First-principles data

crystal & symmetry & method & remark & result & lab value \\
\hline
Th$_2$SbN$_2$ & I4/mmm, #139 & r2SCAN & - & elongation ratio of the Wulff shape 1; flatness of the Wulff construction 1.077 & - \\
strontium nickel molybdate & I4/m, #87 & r2SCAN+U & - & elongation ratio of the Wulff shape 1.054; flatness of the Wulff construction 1; area-averaged γ of the equilibrium crystal shape (ECS) 1.17 J/m2; energy of formation for a particle 5 nanometres in size -2.382 eV per atom & - \\
SrSnGeO$_5$ & C2/c, #15 & r2SCAN & - & elongation ratio of the Wulff shape 1.04; flatness of the Wulff construction 1.85; Wulff area ratio A$_{hkl}$/A$_{total}$ for the dominant form 40 %; area-averaged γ of the equilibrium crystal shape (ECS) 1.11 J/m2; energy of formation for a particle 5 nanometres in size -2.168 eV per atom; particle sphericity from the Wulff construction 0.87 & - \\
Hf3Ni4Ge4 & Immm & r2SCAN & - & elongation ratio of the Wulff shape 1.01; flatness of the Wulff construction 1.17; Wulff area ratio A$_{hkl}$/A$_{total}$ for the dominant form 54.1 %; area-averaged γ of the equilibrium crystal shape (ECS) 1.78 J/m2; energy of formation for a particle 5 nanometres in size -0.476 eV per atom; particle sphericity from the Wulff construction 0.93 & - \\
TaWN2 & P-6m2 & r2SCAN & - & elongation ratio of the Wulff shape 1.04; flatness of the Wulff construction 1; Wulff area ratio A$_{hkl}$/A$_{total}$ for the dominant form 40 %; area-averaged γ of the equilibrium crystal shape (ECS) 1.981 J/m2; energy of formation for a particle 5 nanometres in size -0.556 eV per atom; particle sphericity from the Wulff construction 0.94 & - \\
CuInTe2 & I-42d & r2SCAN & - & elongation ratio of the Wulff shape 1.14; flatness of the Wulff construction 1; Wulff area ratio A$_{hkl}$/A$_{total}$ for the dominant form 50 %; area-averaged γ of the equilibrium crystal shape (ECS) 0.37 J/m2; energy of formation for a particle 5 nanometres in size -0.274 eV per atom; particle sphericity from the Wulff construction 0.92 & - \\
Cd$_3$ZnTe$_4$ & I-42m, #121 & r2SCAN+rVV10 & - & elongation ratio of the Wulff shape 1; flatness of the Wulff construction 1.009; Wulff area ratio A$_{hkl}$/A$_{total}$ for the dominant form 65 %; area-averaged γ of the equilibrium crystal shape (ECS) 0.39 J/m2; energy of formation for a particle 5 nanometres in size -0.412 eV per atom; particle sphericity from the Wulff construction 0.91 & - \\
Pd$_5$S$_2$ & C2/c, #15 & r2SCAN+rVV10 & - & elongation ratio of the Wulff shape 1.09; flatness of the Wulff construction 1.133; Wulff area ratio A$_{hkl}$/A$_{total}$ for the dominant form 19 %; area-averaged γ of the equilibrium crystal shape (ECS) 1.02 J/m2; energy of formation for a particle 5 nanometres in size -0.131 eV per atom; particle sphericity from the Wulff construction 0.95 & - \\
CaCoC2 & Amm2 & r2SCAN & - & elongation ratio of the Wulff shape 1.19; flatness of the Wulff construction 1.05; Wulff area ratio A$_{hkl}$/A$_{total}$ for the dominant form 39 %; area-averaged γ of the equilibrium crystal shape (ECS) 1.31 J/m2; energy of formation for a particle 5 nanometres in size 0.015 eV per atom; particle sphericity from the Wulff construction 0.93 & - \\
CoSnAs & P21/c & r2SCAN+rVV10 & - & elongation ratio of the Wulff shape 1.13; flatness of the Wulff construction 1.097; Wulff area ratio A$_{hkl}$/A$_{total}$ for the dominant form 28 %; area-averaged γ of the equilibrium crystal shape (ECS) 1.14 J/m2; energy of formation for a particle 5 nanometres in size 0.059 eV per atom; particle sphericity from the Wulff construction 0.92 & - \\
ScPtAl & Pnma, #62 & r2SCAN & - & elongation ratio of the Wulff shape 1.02; flatness of the Wulff construction 1.132; Wulff area ratio A$_{hkl}$/A$_{total}$ for the dominant form 23 %; area-averaged γ of the equilibrium crystal shape (ECS) 1.63 J/m2; energy of formation for a particle 5 nanometres in size -1.011 eV per atom; particle sphericity from the Wulff construction 0.96 & - \\
MgRh6SiP3 & P-6m2 & r2SCAN+rVV10 & - & elongation ratio of the Wulff shape 1; flatness of the Wulff construction 1.149; Wulff area ratio A$_{hkl}$/A$_{total}$ for the dominant form 45 %; area-averaged γ of the equilibrium crystal shape (ECS) 1.91 J/m2; energy of formation for a particle 5 nanometres in size -0.650 eV per atom; particle sphericity from the Wulff construction 0.96 & - \\
HoCoGa3Ge & I4mm & r2SCAN+rVV10 & - & elongation ratio of the Wulff shape 1; flatness of the Wulff construction 1.367; Wulff area ratio A$_{hkl}$/A$_{total}$ for the dominant form 25 %; area-averaged γ of the equilibrium crystal shape (ECS) 1.43 J/m2; energy of formation for a particle 5 nanometres in size -0.309 eV per atom; particle sphericity from the Wulff construction 0.94 & - \\
KLa$_2$Se$_3$ & P-3m1, #164 & r2SCAN+rVV10 & - & elongation ratio of the Wulff shape 1; flatness of the Wulff construction 1.18; Wulff area ratio A$_{hkl}$/A$_{total}$ for the dominant form 78 %; area-averaged γ of the equilibrium crystal shape (ECS) 0.55 J/m2; energy of formation for a particle 5 nanometres in size -1.990 eV per atom; particle sphericity from the Wulff construction 0.84 & - \\
Ta$_5$Sb$_4$ & I4/m, #87 & r2SCAN & - & elongation ratio of the Wulff shape 1.89; flatness of the Wulff construction 1; Wulff area ratio A$_{hkl}$/A$_{total}$ for the dominant form 68 %; area-averaged γ of the equilibrium crystal shape (ECS) 0.97 J/m2; energy of formation for a particle 5 nanometres in size -0.026 eV per atom; particle sphericity from the Wulff construction 0.84 & - \\
Sn$_5$Se$_7$ & C2/m, #12 & r2SCAN+rVV10 & - & elongation ratio of the Wulff shape 1.53; flatness of the Wulff construction 1.12; Wulff area ratio A$_{hkl}$/A$_{total}$ for the dominant form 30 %; area-averaged γ of the equilibrium crystal shape (ECS) 0.327 J/m2; energy of formation for a particle 5 nanometres in size -0.360 eV per atom; particle sphericity from the Wulff construction 0.90 & - \\
HfSe & P-6m2, #187 & r2SCAN & - & elongation ratio of the Wulff shape 1; flatness of the Wulff construction 1.14; Wulff area ratio A$_{hkl}$/A$_{total}$ for the dominant form 45 %; area-averaged γ of the equilibrium crystal shape (ECS) 1.485 J/m2; energy of formation for a particle 5 nanometres in size -1.107 eV per atom; particle sphericity from the Wulff construction 0.96 & - \\
Zr$_6$NiTe$_2$ & P-62m, #189 & r2SCAN & - & elongation ratio of the Wulff shape 1.21; flatness of the Wulff construction 1; Wulff area ratio A$_{hkl}$/A$_{total}$ for the dominant form 41 %; area-averaged γ of the equilibrium crystal shape (ECS) 1.46 J/m2; energy of formation for a particle 5 nanometres in size -0.414 eV per atom; particle sphericity from the Wulff construction 0.95 & - \\
PtAgBi$_2$ & P-3m1, #164 & r2SCAN+rVV10 & with most of the surface rearranged & elongation ratio of the Wulff shape 1.03; flatness of the Wulff construction 1; Wulff area ratio A$_{hkl}$/A$_{total}$ for the dominant form 19 %; area-averaged γ of the equilibrium crystal shape (ECS) 0.866 J/m2; energy of formation for a particle 5 nanometres in size 0.023 eV per atom; particle sphericity from the Wulff construction 0.96 & - \\
Sc$_5$S$_7$ & C2/m, #12 & r2SCAN+rVV10 & - & elongation ratio of the Wulff shape 1.01; flatness of the Wulff construction 1.17; Wulff area ratio A$_{hkl}$/A$_{total}$ for the dominant form 40 %; area-averaged γ of the equilibrium crystal shape (ECS) 0.815 J/m2; energy of formation for a particle 5 nanometres in size -2.063 eV per atom; particle sphericity from the Wulff construction 0.89 & - \\
copper germanium telluride & Imm2, #44 & r2SCAN+rVV10 & - & elongation ratio of the Wulff shape 1.05; flatness of the Wulff construction 1.05; Wulff area ratio A$_{hkl}$/A$_{total}$ for the dominant form 31 %; area-averaged γ of the equilibrium crystal shape (ECS) 0.49 J/m2; energy of formation for a particle 5 nanometres in size 0.005 eV per atom; particle sphericity from the Wulff construction 0.95 & - \\
ErHg$_2$Pb & P4/mmm, #123 & r2SCAN+rVV10 & - & elongation ratio of the Wulff shape 1; flatness of the Wulff construction 1.038; Wulff area ratio A$_{hkl}$/A$_{total}$ for the dominant form 38 %; area-averaged γ of the equilibrium crystal shape (ECS) 0.91 J/m2; energy of formation for a particle 5 nanometres in size -0.241 eV per atom; particle sphericity from the Wulff construction 0.96 & - \\
La$_4$ZrN$_4$ & P-3m1, #164 & r2SCAN & - & elongation ratio of the Wulff shape 1; flatness of the Wulff construction 1.25; Wulff area ratio A$_{hkl}$/A$_{total}$ for the dominant form 34 %; area-averaged γ of the equilibrium crystal shape (ECS) 0.769 J/m2; energy of formation for a particle 5 nanometres in size -1.299 eV per atom; particle sphericity from the Wulff construction 0.89 & - \\
Nd$_5$GeS$_4$ & I4/m, #87 & r2SCAN+rVV10 & - & elongation ratio of the Wulff shape 1; flatness of the Wulff construction 1.01; area-averaged γ of the equilibrium crystal shape (ECS) 0.86 J/m2; energy of formation for a particle 5 nanometres in size -1.937 eV per atom; particle sphericity from the Wulff construction 0.82; area fraction of {001} facets in the Wulff shape 34.3 % & - \\
SC16 GaAs & Pa-3 & r2SCAN+rVV10 & - & elongation ratio of the Wulff shape 1; flatness of the Wulff construction 1; Wulff area ratio A$_{hkl}$/A$_{total}$ for the dominant form 43 %; area-averaged γ of the equilibrium crystal shape (ECS) 0.787 J/m2; energy of formation for a particle 5 nanometres in size -0.162 eV per atom; particle sphericity from the Wulff construction 0.95 & GaAs (F-43m): surface energy 0.76 J/m² (single crystal, (110) face, double cantilever beam) \\
MgIrO$_4$ & P2$_1$/c, #14 & r2SCAN & - & elongation ratio of the Wulff shape 1.5; flatness of the Wulff construction 1.02; Wulff area ratio A$_{hkl}$/A$_{total}$ for the dominant form 55 %; area-averaged γ of the equilibrium crystal shape (ECS) 1.223 J/m2; energy of formation for a particle 5 nanometres in size -1.344 eV per atom; particle sphericity from the Wulff construction 0.88 & - \\
Zr$_2$Te$_3$ & C2/m, #12 & r2SCAN+rVV10 & - & elongation ratio of the Wulff shape 1.14; flatness of the Wulff construction 1.04; Wulff area ratio A$_{hkl}$/A$_{total}$ for the dominant form 24 %; area-averaged γ of the equilibrium crystal shape (ECS) 0.57 J/m2; energy of formation for a particle 5 nanometres in size -0.900 eV per atom; particle sphericity from the Wulff construction 0.89 & - \\
GeSi$_2$O$_6$ & C2/c, #15 & r2SCAN & - & elongation ratio of the Wulff shape 1.59; flatness of the Wulff construction 1.93; Wulff area ratio A$_{hkl}$/A$_{total}$ for the dominant form 80 %; area-averaged γ of the equilibrium crystal shape (ECS) 0.88 J/m2; energy of formation for a particle 5 nanometres in size -2.449 eV per atom & - \\
ZrTiN2 & R-3m & r2SCAN & - & elongation ratio of the Wulff shape 1; flatness of the Wulff construction 1; Wulff area ratio A$_{hkl}$/A$_{total}$ for the dominant form 100 %; area-averaged γ of the equilibrium crystal shape (ECS) 1.498 J/m2; energy of formation for a particle 5 nanometres in size -1.738 eV per atom; particle sphericity from the Wulff construction 0.81 & - \\
Mg2C & Fm-3m & r2SCAN & - & elongation ratio of the Wulff shape 1; flatness of the Wulff construction 1; Wulff area ratio A$_{hkl}$/A$_{total}$ for the dominant form 100 %; area-averaged γ of the equilibrium crystal shape (ECS) 0.97 J/m2; energy of formation for a particle 5 nanometres in size 0.275 eV per atom; particle sphericity from the Wulff construction 0.85 & - \\
Y$_2$Hf$_2$N$_3$ & C2/m, #12 & r2SCAN+rVV10 & - & elongation ratio of the Wulff shape 1.18; flatness of the Wulff construction 1.007; Wulff area ratio A$_{hkl}$/A$_{total}$ for the dominant form 63 %; area-averaged γ of the equilibrium crystal shape (ECS) 1.71 J/m2; energy of formation for a particle 5 nanometres in size -1.511 eV per atom; particle sphericity from the Wulff construction 0.85 & - \\
Fe9Co7 & Pm-3m & r2SCAN & - & elongation ratio of the Wulff shape 1; flatness of the Wulff construction 1; area-averaged γ of the equilibrium crystal shape (ECS) 2.828 J/m2; energy of formation for a particle 5 nanometres in size 0.045 eV per atom; particle sphericity from the Wulff construction 0.97 & - \\